We ran DFT (PBEsol) on GeSiN2O (space group Cm, monoclinic) (remark: without LO-TO splitting) and found that its top optical phonon is 979 cm-1. We ran r2SCAN meta-GGA on Mg2SSe (space group R3m) and found that its volume is 24.4 Å³/atom.